At the PBEsol level, AgMg3Ba2 [R-3m] shows a density of states within about 0.2 eV of the Fermi level of 0.996 states/eV per atom, a shear modulus (Hill average) of 10.22 GPa, a Young's modulus (Hill average) of 27.14 GPa, an elastic constant C11 of 37.91 GPa, an elastic constant C12 of 19.93 GPa and an elastic constant C13 of 21.39 GPa.

According to LDA, PtB [P63/mmc] has a density of states within about 0.2 eV of the Fermi level of 0.511 states/eV per atom and a mean Fermi velocity of 5.318 10⁵ m/s.

According to LDA, In4NP2Sb [P-4m2] has a density of states within about 0.2 eV of the Fermi level of 0.123 states/eV per atom.

At the mBEEF level, PtCo3GeSi3 [R3] shows a density of states within about 0.2 eV of the Fermi level of 0.442 states/eV per atom.

According to HSEsol, NbTa2ZrSi2 [Cm] has a density of states within about 0.2 eV of the Fermi level of 0.476 states/eV per atom.

According to PBEsol, VTa2Si2Ge [Cmmm] has a density of states within about 0.2 eV of the Fermi level of 0.533 states/eV per atom.

According to r2SCAN+rVV10, Zr3SeTe5 [P3m1] (ε_biax = -0.8% in the (0001) plane) has a density of states within about 0.2 eV of the Fermi level of 0.223 states/eV per atom.

At the r2SCAN level, InSc3 [P63/mmc] (same cell size and shape as Ti3In) shows a density of states within about 0.2 eV of the Fermi level of 1.552 states/eV per atom.